r2SCAN predicts that Cs2Co3S4 (space group Ibam) has a density ρ of 4.29 g/cc, an E_hull (compound itself excluded from the hull) of -59 meV atom⁻¹ and an E_coh of 3.90 eV per atom.
r2SCAN gives HfPdGa (space group P-62m, #189) a magnetic moment of 0.00 μB per atom.